[CCSD(T)//ωB97X-D3(BJ)] gas-phase dissociative electron attachment e⁻ + YCl2(OSiMe3) → YCl2⁻ + OSiMe3 (remark: not checked against measurements): 0 K thermochemical threshold energy = 4.32 eV
[r2SCAN with semicore states] amorphous In-Ga-Zn oxide (In:Ga:Zn = 1:4:1), Ga atom (bonded to 5 O at 1.85 to 2.11 Å), defect-free, quenched sample 5 (remark: such values missed their lab check; a learned potential made the glass): ⁷¹Ga C_Q = 14.7 MHz
[ωB97M-V/SMD//B3LYP-D4] aqueous InCl2(H2O)-OIn(OH)2(H2O) + H3PO4 reaction (In–O cleavage, In2O3 cluster model), 3 additional explicit water molecules, 1 M etchant, pathway in which the metal first binds the incoming group (remark: this method missed its lab check; the metal has fewer neighbors than in many solids, so may react far more easily than its film; the metal may hold too few waters; ωB97M-V's barriers on metals are below measured ones; forms with a further bridge, which can be much lower, were left out): electronic part (gas phase) of the Gibbs activation barrier at 25 °C = -82.7 kJ mol⁻¹, ΔΔG‡_solv (continuum model, 25 °C) = 118.8 kJ mol⁻¹, ZPE contribution to ΔG‡ at 25 °C = -4.5 kJ mol⁻¹, thermal enthalpy contribution to ΔG‡ at 25 °C = -3.9 kJ mol⁻¹, activation entropy term −TΔS‡ at 25 °C = 8.4 kJ mol⁻¹
[r2SCAN+rVV10] Fe_4 on hydroxylated monoclinic HfO2(-111) (2.3 terminal, 2.3 bridging OH per nm²), most favorable stacked or standing-up configuration: min. d(Fe–Fe), intracluster = 2.26 Å, nearest-neighbour distance to surface O = 1.92 Å, total Bader charge of the cluster = 0.52 e, net Hirshfeld spin moment of the cluster = 10.7 μ_B, adhesion energy relative to the free cluster frozen in its supported geometry (positive = bound) = 3.74 eV
[r2SCAN+rVV10 on r2SCAN geometries] α-cristobalite SiO2(101) with 4.9 Si-H per nm², one impact of a neutral 25 eV Ar atom, incident along the normal, on a line that passes 0.66 Å from H 0.8 Å above the top and 1.16 Å from Si 0.5 Å below the top, slab at 0 K (remark: not checked against measurements; an atom too slow to escape was removed all the same; one trajectory, not a mean): net energy change of the relaxed slab plus any departed species at rest, relative to the pristine slab and the free projectile = 4.49 eV
[r2SCAN+rVV10//rev-vdW-DF2] adsorbed HCO on Al/Ru-terminated RuAl(110) (remark: the same calculation in rev-vdW-DF2 missed its lab check; the slab's lower magnetic state isn't used): formation energy (gas-phase references: CH4, H2O, H2) = 0.76 eV
[LAK on r2SCAN geometries] amorphous indium gallium zinc oxide with an atomic ratio of In:Ga:Zn = 3:2:1, Ga atom (bonded to 4 O; to 5 O without the defect; 3.62 Å from the defect) at interstitial H (charge -1; as H on metal; nearest metals Ga at 1.7 Å, Zn at 1.7 Å, Ga at 2.4 Å, In at 2.9 Å and In at 2.9 Å) (remark: such values missed their lab check; a learned potential made the glass; usually not the lowest form at this charge): ⁷¹Ga C_Q = 12.4 MHz
[RPBE on rescaled rev-vdW-DF2 geometries] one Nb atom replacing one Si atom 1.9 Å under the Si-terminated (011) face of PtSi, unit cell with b < a < c (remark: the same calculation in rev-vdW-DF2 missed its lab check on pure metals): formation energy of substitutional Nb on the Si site (referenced to the elemental solids) = 1.71 eV, energy of the impurity at this site relative to the same kind of site 5.1 Å deep (negative means more stable here) = -0.09 eV
[rev-vdW-DF2//r2SCAN+rVV10] H adsorbed on clean Co(0001), coverage 19.0 nm⁻², 0.63 nm² supercell (remark: its electronic state is in doubt; r2SCAN+rVV10 missed its lab check on level shifts): surface work function = 5.08 eV, Φ(modified) − Φ(unmodified) = -0.16 eV
[rev-vdW-DF2//r2SCAN+rVV10] LiF(100) surface, reaction Li* + F* + Hdmae(g) → Li vacancy + Li(dmae)(g) + HF(g) (dmae = 2-dimethylaminoethoxide) at a top Li atom (originally bonded to 5 F), 1.18 nm² supercell (remark: r2SCAN+rVV10 missed its lab check on which materials etch): overall reaction energy per atom removed = 4.16 eV
[PBE0-D3(BJ)//ωB97X-D3(BJ)] Cl atom loss from gaseous LaCl3(thf) upon electron attachment to leave LaCl2(thf)⁻ as weakly associated fragments, thf: tetrahydrofuran (remark: not checked against measurements): 0 K thermochemical threshold energy = 5.18 eV
[r²SCAN] Al substituting for Si at the coincidence interface of Si-terminated NiSi2(111) with N-terminated TiN(111), substituting on the most compressed Si site, one solute atom per 0.88 nm², matched at 7:12 surface cells, rotated by 10.9°, TiN strained by -2.8% and -2.8% (remark: not checked against measurements; an idealized interface, with no sites tried inside the TiN): solute binding energy relative to a substitutional site in bulk NiSi2, negative if bound = 0.33 eV